{"compound": "CaCd₂TeO₆", "space_group": "Pc, No. 7", "method": "r2SCAN", "net moment [μB per atom]": 0.00}
{"compound": "Y₂Co₃Ru₂B₄", "space_group": "Fmmm, No. 69", "method": "PBE", "net moment [μB per atom]": 0.00}
{"compound": "ZnAlF₅", "space_group": "Cmcm, No. 63", "method": "r2SCAN", "net moment [μB per atom]": 0.00}
{"compound": "C₁₁H₉O₁₀", "space_group": "P3̄, No. 147", "method": "r2SCAN", "net moment [μB per atom]": 0.00}
{"compound": "ThCu₂P₂", "space_group": "P3̄m1, No. 164", "method": "LDA", "net moment [μB per atom]": 0.00}
{"compound": "ordered Sr₀.₅Ca₀.₅SiN₂", "space_group": "I4̄, No. 82", "method": "r2SCAN", "net moment [μB per atom]": 0.00}
{"compound": "mercuric sulfate", "space_group": "I4₁/amd, No. 141", "method": "r2SCAN+rVV10", "net moment [μB per atom]": 0.00}
{"compound": "MgCu3", "space_group": "Pmmn", "method": "r2SCAN", "net moment [μB per atom]": 0.00}
{"compound": "CuHgNb₂S₄", "space_group": "R3m, No. 160", "method": "r2SCAN", "net moment [μB per atom]": 0.00}
{"compound": "ordered Sc₀.₂₅Ga₀.₇₅N", "space_group": "Pmn2₁, No. 31", "method": "r2SCAN", "net moment [μB per atom]": 0.00}
{"compound": "Sr3SnSe4", "space_group": "Pmm2", "method": "r2SCAN+rVV10", "net moment [μB per atom]": 0.00}
{"compound": "NaNb₂O₄", "space_group": "Pmm2, No. 25", "method": "r2SCAN", "net moment [μB per atom]": 0.05}